Calculated properties

compound & system & functional & remark & initial-state O 1s binding-energy shift (relative to its element's mean in the defect-free film) [eV] & initial-state O 1s binding-energy shift (relative to the same atom without the defect) [eV] \\
\hline
glassy InGaZnO$_{4}$ & O atom (bonded to 3 In; 3.29 Å from the defect) at an O vacancy holding one H (charge -1; as H on metal; the missing O was bonded to 3 In and 1 Zn; nearest metals Zn at 1.6 Å, In at 2.0 Å, In at 2.3 Å, In at 2.5 Å and Ga at 3.6 Å) & DFT (r2SCAN) & not checked against measurements; a learned potential made the glass; metals trap two of the electrons, and in HSE06 such forms are almost never as stable as charge +1; without the cell's charged background, about 0.2 eV higher per unit of positive charge; with the core hole its sign may differ & -0.72 & 0.00 \\